Simulation summary

With PBEsol, we obtain for rhombohedral AlBN2 (R3m, rhombohedral) (+3% biaxial strain in the (0001) plane) (remark: without LO-TO splitting) a highest-frequency Γ mode without LO–TO splitting of 1018 1/cm.

With GFN1-xTB (tight binding), we obtain for WMoS4 (P-6m2) (-2% uniaxial strain along [11-20]) (remark: doubtful: it relaxed to a cell whose proportions differ from the given one's by over 8%) a softest optical mode frequency at q = 0 (negative if unstable) of 22.11 1/cm.

With r²SCAN+SOC, we obtain for CuTiGe (I4/mmm) a volume per atom of 14.4 Å^3/atom.

With LAK, we obtain for WZnAl2 (I-4m2) a formation energy of -0.11 eV/atom.

Calculations on monoclinic MgAgSe2O6 (C2/m, monoclinic) with r2SCAN yield a volume per atom of 14.7 Å^3/atom.

Calculations on Ag2CuIn (P4/mmm) with PET-OMat-S (machine-learned potential) yield a formation energy of 0.02 eV/atom.

Calculations on HgZn3SeTeS2 (Pmm2) with PET-OMat-S (machine-learned potential) yield a shear modulus (VRH average) of 21.73 GPa, a VRH Young's modulus of 57.23 GPa, a largest normal-mode wavenumber at the simulation cell's Brillouin-zone center of 287.1 1/cm, a ΔH_mix relative to HgZn3SeTe3 (Pmm2) and HgZn3SeS3 (Pmm2) of 18.49 meV per atom, an isotropic Poisson ratio (VRH) of 0.317 and a polycrystalline longitudinal sound velocity of 3.804 km s⁻¹.

Calculations on monoclinic AgInGa4TeS3Se4 (Cm, monoclinic) with SevenNet-0 (machine-learned potential) yield a formation energy of -0.54 eV/atom.

Calculations on trigonal CuAu2PdIn (P3m1, trigonal) with PBEsol yield an electronic density of states near the Fermi level (within about 0.2 eV) of 0.420 states/eV per atom, a shear modulus (VRH average) of 14.31 GPa, a VRH Young's modulus of 41.40 GPa, an elastic constant C11 of 153.5 GPa, an elastic constant C12 of 130.1 GPa and an elastic constant C13 of 102.8 GPa.

Calculations on TiFe2Co2Au (Imm2) (-1% biaxial strain in the (001) plane) with EAM (force field) yield a strain-induced change in total energy of 2.020 meV per atom and a mean in-plane stress (negative in compression) of -2.490 GPa.

Calculations on orthorhombic Sr2TaNO3 (Cmcm, orthorhombic) (-3.6% biaxial strain in the (010) plane) with r2SCAN yield a cell parameter a of 12.05 Å, a unit-cell parameter b of 5.946 Å, a c of 5.513 Å, a crystallographic density D_x of 7.031 g cm⁻³, a mean nearest-neighbour distance of 2.099 Å and a minimum first-shell coordination distance d_min of Sr of 2.355 Å.

Calculations on rhombohedral KRb2Ag3Sb2 (R-3m, rhombohedral) with PBEsol yield an elastic constant C33 of 38.33 GPa, an elastic constant C44 of 8.84 GPa, a largest normal-mode wavenumber at the simulation cell's Brillouin-zone center of 202.5 1/cm, a ΔH_mix relative to K3Ag3Sb2 (R-3m) and Rb3Ag3Sb2 (R-3m) of 17.25 meV per atom, an isotropic Poisson ratio (VRH) of 0.329 and a polycrystalline longitudinal sound velocity of 2.455 km s⁻¹.